DFT results

| Crystal | Space group | System | Method | Remark | Result |
|---|---|---|---|---|---|
| AsGa | - | arsenic self-interstitial (As_i), N↑ − N↓ equivalent to 0 μB at q = +1 and 1 μB at q = 0, higher-lying local minimum at q = +1 | HISS | such values missed their lab check | ΔE_rel at q = +1, initial geometry q = 0 0.25 eV; Huang–Rhys S of the final charge state +1 after a vertical transition at the geometry of charge state 0 27; effective vibrational quantum ħΩ at charge +1 along the generalized coordinate Q between charge states +1 and 0 9 meV; ΔE_rel at q = 0, initial geometry q = +1 0.22 eV; Huang–Rhys S of the final charge state 0 after a vertical transition at the geometry of charge state +1 21; effective vibrational quantum ħΩ at charge 0 along the generalized coordinate Q between charge states +1 and 0 10 meV |
| rearranged, otherwise bare β-Si3N4(0001) slab with H adatoms at an areal density of 5.3 nm⁻² | - | reaction 1/2 H2(g) → H(surface), 1.50 nm² supercell | rev-vdW-DF2//r2SCAN+rVV10 | not checked against measurements; a rebuilt layer, which a real surface needn't reach; its edge-sharing tetrahedra may be unusually reactive | mean ΔE_rxn from zero up to this coverage -1.20 eV; coverage-averaged reaction energy, 4.0 nm⁻² → this coverage -0.81 eV |
| OH⁻ attack on a Si(GeH3)(OH)2-GeH3 cluster representing SiGe with Si–Ge bond rupture in aqueous medium | - | microsolvated by 4 extra waters, 1 mol/L etchant, associative route | PBE0-D3(BJ)/SMD//B3LYP-D4 | this method missed its lab check; the change with temperature is unreliable; ωB97M-V's barriers for Ge and SiGe are far above those from measured etch rates | log10(k_Eyring/s⁻¹) per bond at 80 °C with 1 mol/L etchant 3.5 |
| Mo | Im-3m | Si-N pair (Si on Mo's site and interstitial N), supercell with 108 lattice sites | RPBE on rescaled r2SCAN geometries | not checked against measurements; the interaction reaches far, so further shells and periodic images may matter; only an order of magnitude, with no vibrational entropy | base-10 logarithm of the mass-action constant for pair formation at 100 °C (dilute solution, concentrations per host atom) 8.4; base-10 logarithm of the mass-action constant for pair formation at 400 °C (dilute solution, concentrations per host atom) 4.8 |